1. otherwise H-covered 4H-SiC(0001) with bilayer steps, reaction SiCl2(g) → SiCl2* (addition to dangling bonds; the Si atom bridges the two sites) at an atom of a step's edge and the lower terrace's nearest (bare C and bare Si), 2.62 nm² cell: r²SCAN+rVV10 (remark: not checked against measurements) E_rxn (product vs. separated reactants) -3.94 eV
2. the reaction Ti(NH2)I2* → Ti(HI)(NH)I* on N/Ti-terminated TiN(100): rev-vdW-DF2 (remark: this method puts whole depositions too far uphill) reaction energy relative to isolated adsorbed species, without coadsorbate interactions 2.19 eV
3. clean Pt(111) surface, reaction Ru(tmm)(CO)3 → C7H5O3Ru* + H* (by C-H scission; Ru(tmm)(CO)3 = tricarbonyl(trimethylenemethane)ruthenium) at a full inhibitor layer of ethanol (bound by EtOH → C2H5O* + ½ H2; 4.2 per nm²), less one molecule per cell,, at a gas pressure of 10 Pa, in a 1.67 nm² simulation cell: transition-state theory on r²SCAN+rVV10 (remark: not checked against measurements; assumes that the H is carried off; with estimated vibrations) log10 of the net turnover frequency in s⁻¹ at 150 °C, neglecting competing reactions -5.9, log10 of the net turnover frequency in s⁻¹ at 250 °C, neglecting competing reactions -5.1, log10 of the net turnover frequency in s⁻¹ at 350 °C, neglecting competing reactions -4.6
4. rutile TiO2 (P42/mnm), B on O's site: r²SCAN with HSE06 band edges + a polaron self-interaction correction (remark: an unsure finite-size correction; the host's gap is unsure) (5+/4+) transition level above the valence band 3.28 eV, (5+/4+) transition level below the conduction band 0.10 eV
5. aqueous cleavage of the In-O bond of In(OH)2(H2O)-OZn(OH)(H2O)2 (a cluster model of an oxide of In, Ga, Zn or Sn, such as IGZO or ITO) by H3PO4, 3 additional explicit waters, etchant concentration 1 mol/L, via initial coordination of the entering group to the metal: PBE0-D3(BJ)/SMD//B3LYP-D4 (remark: this method missed its lab check; the change with temperature is unreliable; the metal has fewer neighbors than in many solids, so may react far more easily than its film; the metal may hold too few waters; ωB97M-V's barriers on metals are below measured ones; forms with a further bridge, which can be much lower, were left out) lg(k/s⁻¹) per bond from Eyring theory at 80 °C and c(etchant) = 1 mol/L 9.2, lg(k/s⁻¹) per bond from Eyring theory at 160 °C and c(etchant) = 1 mol/L 9.9
6. low-density a-InGaZnO₄ model with ρ = 4.75 g·cm⁻³, In atom (bonded to 5 O and 1 H; to 5 O without the defect; 2.03 Å from the defect) at interstitial H (charge -1; as H on metal; nearest metals Ga at 1.7 Å, In at 2.0 Å, In at 2.4 Å, In at 3.2 Å and Ga at 3.4 Å): HSE06 on r²SCAN geometries (remark: such values missed their lab check, which had only other elements; a learned potential made the glass; usually not the lowest form at this charge; the sign means little, as η is near 1) C_Q (e²qQ/h) of ¹¹⁵In -154 MHz
7. clean W(110) surface, reacted SiMe2(NMe2)2 (split into C5H15N2Si (on W) and CH3 (on W)), at a coverage of 0.88/nm²: r²SCAN on r²SCAN+rVV10 geometries (remark: other products may be lower) work function after adsorption 3.61 eV
8. CoAl (Pm-3m), C trapped at a vacancy of Al, C next to 4 Co and 1 Al, including the vacancy's formation, C taken from CH4 with release of H2, removed Al referred to the pure element: DFT (r2SCAN) (remark: not checked against measurements; run without spin, though r2SCAN would give the crystal moments) heat of solution without zero-point correction 6.05 eV, zero-point-corrected energy of solution ΔE_sol 5.48 eV